{"compound": "3C-SiC", "space_group": "F-43m", "method": "PBEsol", "ρ [g/cm³]": 3.204, "mean distance to the closest neighbouring atom [angstrom]": 1.890, "lattice parameter a [angstrom]": 4.364, "d_min(Si–any atom) [angstrom]": 1.890, "experiment": "density 3.18 g/cm³ (β, 298 K, whisker), a = 4.36 Å (β, cubic, 300 K)"}
{"compound": "HfMo₂N₃", "space_group": "P6₃/mmc", "method": "PET-OMat-S (machine-learned potential)", "ΔE relative to the P6̄m2 configuration [meV/atom]": -4.274}
{"compound": "TiSi2O6", "space_group": "C2", "system": "-2.4% biaxial strain in the (001) plane", "method": "PBEsol", "lattice parameter a [angstrom]": 9.181, "unit-cell edge length b [angstrom]": 4.825, "unit-cell parameter c [angstrom]": 5.681, "ρ [g/cm³]": 2.640, "mean distance to the closest neighbouring atom [angstrom]": 1.653, "min. Ti–1NN distance [angstrom]": 1.806}
{"compound": "Cr₇CdO₁₂", "space_group": "Im3̄", "method": "PBE+U", "largest local spin magnetic moment μ_spin [μ_B]": 3.060}